First-principles data

crystal & space group & system & theory & remark & surface energy [J/m²] \\
\hline
VMnFeGa & F-43m & (110) surface, 8.0 Å film & DFT (PBEsol) & doubtful & 2.53 \\
Ti$_{2}$VSi$_{3}$(010) surface & No. 38 & 9.3 Å thick film & HISS & doubtful: it includes the strain energy of another functional's geometry & 2.38 \\